compound & symmetry & case & functional & result \\
\hline
defect chalcopyrite Ga$_2$S$_4$Zn & - & temperature: 300, carriers: holes, doping: 19 & AMSET in r²SCAN with spin-orbit coupling & Seebeck coefficient with 10¹⁹ holes per cm³ at 300 K by AMSET 425 μV/K \\
Be$_2$CaP$_2$ & P$\bar{3}$m1 & - & a calculation of effective masses (r²SCAN on HSE06's structure, without spin-orbit coupling) & mean hole mass in r2SCAN 0.35 mₑ; density-of-states mass of the electrons 2.73 mₑ; electron mass in the lightest direction 0.31 mₑ; electron mass in the heaviest direction 6.44 mₑ; electrons' distance to the next band at their edge 2.59 eV; density-of-states mass of the holes 0.67 mₑ \\
LiPZn & P6$_3$mc & - & r2SCAN & electronic permittivity 9.85 \\
LaBiHI2 & R-3m & - & r2SCAN & volume 33.9 Å³/atom \\